Simulation summary

MgSiO3 glass, one Ar atom
functional: r2SCAN on r2SCAN+rVV10 geometries
remark: not checked against measurements; a learned potential made the glass
dissolution energy at the most favourable site (referenced to the free gas, negative for binding, 5-cell median): 0.53 eV